{"compound": "monoclinic BaSb2", "space_group": "P2_1/m", "method": "r²SCAN", "formation enthalpy [eV atom⁻¹]": -0.89}
{"compound": "orthorhombic FeRuP2", "space_group": "Imm2", "method": "SevenNet-l3i5 (machine-learned potential)", "remark": "doubtful: it relaxed to a cell whose proportions differ from the given one's by over 8%", "formation enthalpy [eV atom⁻¹]": -0.39}
{"compound": "ScInTeSe", "space_group": "Pm", "system": "1 + 1 superlattice", "method": "HSE", "remark": "doubtful: it includes the strain energy of another functional's geometry", "formation enthalpy [eV atom⁻¹]": -1.16}
{"compound": "monoclinic Sr2Fe2BiAsN", "space_group": "Cm", "system": "1 + 1 superlattice", "method": "GGA-PBEsol", "remark": "not the ground state; doubtful", "formation enthalpy [eV atom⁻¹]": -0.58}
{"compound": "zinc-blende ScN", "space_group": "F-43m", "method": "DFT-LDA", "formation enthalpy [eV atom⁻¹]": -1.93, "expt.": "ScN (Fm-3m): formation enthalpy -285 kJ/mol (298 K)"}
{"compound": "monoclinic BaEuZn4Si3Ge", "space_group": "Cm", "system": "2 + 2 superlattice", "method": "GGA-PBEsol", "formation enthalpy [eV atom⁻¹]": -0.39}
{"compound": "orthorhombic NbSiC2", "space_group": "Pmc2_1", "method": "HSE", "remark": "doubtful: it includes the strain energy of another functional's geometry", "formation enthalpy [eV atom⁻¹]": 0.05}
{"compound": "orthorhombic TiNi5", "space_group": "Cmmm", "method": "HSE", "formation enthalpy [eV atom⁻¹]": -0.17}
{"compound": "monoclinic La4Se3S3", "space_group": "Pm", "system": "1 + 1 superlattice", "method": "GGA-PBEsol", "formation enthalpy [eV atom⁻¹]": -2.05}
{"compound": "orthorhombic Hf4C3S", "space_group": "Cmmm", "method": "GGA-PBEsol", "formation enthalpy [eV atom⁻¹]": -1.13}
{"compound": "Nb4Pt", "space_group": "R-3m", "method": "RPA@r²SCAN", "formation enthalpy [eV atom⁻¹]": -0.22}
{"compound": "monoclinic Fe3CoPdPt", "space_group": "P2/m", "system": "1 + 1 superlattice", "method": "vdW-DF2", "remark": "doubtful: it includes the strain energy of another functional's geometry", "formation enthalpy [eV atom⁻¹]": 0.05}
{"compound": "orthorhombic Al2Se3", "space_group": "Imm2", "method": "PET-MAD-S 1.6 (machine-learned potential)", "formation enthalpy [eV atom⁻¹]": -1.01, "expt.": "Al2Se3 (phase not stated): formation enthalpy -129 kcal/mol (298 K)"}
{"compound": "Ga2GeTe", "space_group": "R-3m", "method": "DFT-LDA", "remark": "doubtful: it includes the strain energy of another functional's geometry", "formation enthalpy [eV atom⁻¹]": -0.01}
{"compound": "monoclinic La2CoNiCu2Si4", "space_group": "P2_1/m", "system": "2 + 2 superlattice", "method": "PET-OMat-S (machine-learned potential)", "formation enthalpy [eV atom⁻¹]": -0.66}
{"compound": "rhombohedral TiGaRuIr", "space_group": "R-3m", "system": "2 + 2 superlattice", "method": "SevenNet-l3i5 (machine-learned potential)", "formation enthalpy [eV atom⁻¹]": -0.75}